Simulation summary

r2SCAN+rVV10 run on otherwise passivated Si(110):H surface, reaction Ge2H5* + H* → GeH2* + GeH4(g) (elimination from an adsorbed fragment; the group's GeH3 leaves with the other site's H, and its Ge atom bonds to that site) at two bonded surface atoms (Si-Ge2H5 and Si-H), 1.25 nm² cell finished: change in the cell's outward dipole (after the step, with any gaseous product gone, from the surface before the step) = 0.07 e Å